First-principles data

| Crystal | System | Theory | Remark | Quadrupole coupling C_Q of ¹⁷O [MHz] |
|---|---|---|---|---|
| InGaZnO₄ (amorphous, quench rate = 3 K/ps) | O atom (bonded to 3 In; 3.56 Å from the defect) at interstitial H (charge -1; as a hydroxyl; nearest metals In at 2.3 Å, Ga at 2.5 Å, In at 2.5 Å, Ga at 2.8 Å and Zn at 3.0 Å) | HSE06 on r2SCAN geometries | such values missed their lab check; a learned potential made the glass; metals trap two of the electrons, and in HSE06 such forms are almost never as stable as charge +1 | 4.80 |